First-principles data

formula	space group	theory	formation energy from the elements [eV/atom]
Fe₃Sc₂Si₅	P4/mnc, no. 128	r2SCAN	-0.55
Cu2ZnB2O6	P21/c	r²SCAN+U	-1.81
TlIn2F7	Cmmm	r2SCAN	-2.67
USc₂K₃Se₆	C2/m, no. 12	r²SCAN+rVV10	-1.79